First-principles data

- interstitial H near the interface of SiO2 on 4H-SiC(1-100), 1.8 Å into the amorphous SiO2 from interface 2, bonded to 1 O at charge +1, bonded to 1 O at charge -1, Fermi level at the VBM of 4H-SiC, against H2 molecules: DFT-HSE06 (remark: one site in one model; not checked against measurements) E^f (q = +1) -0.95 eV
- step CH₃NH₂* → CH₃* + NH₂* on the (001) surface of η2-CuAl (b < c < a) with Al/Cu termination: RPBE//rev-vdW-DF2 activation barrier relative to the adsorbed reactant 1.92 eV, transition-state level on the energy profile, with the gas-phase reactant as zero 1.13 eV